Computed values

We ran transition-state theory on RPBE on a single Mo adatom on Cu(100) with a quarter monolayer of N (remark: not checked against measurements; the adatom is metastable, as it's lower once it enters or rearranges the surface; the added element's arrangement is assumed; the prefactor is assumed, and may be tenfold off) and found that its single-path hopping rate in the most favorable direction at 25 °C is 9.2e-14 s⁻¹, its single-path hopping rate in the most favorable direction at 100 °C is 1.8e-08 s⁻¹, its single-path hopping rate in the most favorable direction at 250 °C is 0.021 s⁻¹ and its single-path hopping rate in the most favorable direction at 400 °C is 51 s⁻¹.

We ran transition-state theory on r2SCAN+rVV10 on a single adatom of Cu on the Ru(0001) substrate capped with one pseudomorphic Pt layer (remark: not checked against measurements; the added element's arrangement is assumed) and found that its single-path hopping rate in the most favorable direction at 25 °C is 9.1e+09 s⁻¹, its single-path hopping rate in the most favorable direction at 100 °C is 2.7e+10 s⁻¹ and its single-path hopping rate in the most favorable direction at 250 °C is 9.7e+10 s⁻¹.

When an isolated Cu adatom on Ta(110) whose top layer contains Mo at a fraction of 1/4 is calculated with transition-state theory on RPBE with r2SCAN+rVV10's prefactor (remark: not checked against measurements; the added element's arrangement is assumed), the single-path hopping rate in the most favorable direction at 25 °C is 1.4e+06 s⁻¹, the single-path hopping rate in the most favorable direction at 100 °C is 2.3e+07 s⁻¹, the single-path hopping rate in the most favorable direction at 250 °C is 5.6e+08 s⁻¹ and the single-path hopping rate in the most favorable direction at 400 °C is 3.2e+09 s⁻¹.

We ran transition-state theory on RPBE with r2SCAN+rVV10's prefactor on an isolated Ru adatom on W(110) whose top layer contains Zr at a fraction of 1/4 (remark: not checked against measurements; the added element's arrangement is assumed) and found that its single-path hopping rate in the most favorable direction at 25 °C is 5.3e-17 s⁻¹, its single-path hopping rate in the most favorable direction at 100 °C is 3.2e-11 s⁻¹, its single-path hopping rate in the most favorable direction at 250 °C is 0.00012 s⁻¹ and its single-path hopping rate in the most favorable direction at 400 °C is 0.54 s⁻¹.